First-principles data

Cu$_{3}$Si (space group Pmm2, No. 25) / r²SCAN / ε″ (interband, 0.5 eV) 18 / ε″ (interband, 0.75 eV) 22 / ε″ (interband, 1 eV) 22 / ε″ (interband, 1.25 eV) 29 / ε″ (interband, 1.5 eV) 32 / ε″ (interband, 2 eV) 16
MgAg2In (space group P63/mmc) / r²SCAN / ε″ (interband, 0.5 eV) 18 / ε″ (interband, 0.75 eV) 14 / ε″ (interband, 1 eV) 9.5 / ε″ (interband, 1.25 eV) 9.7 / ε″ (interband, 1.5 eV) 15 / ε″ (interband, 2 eV) 32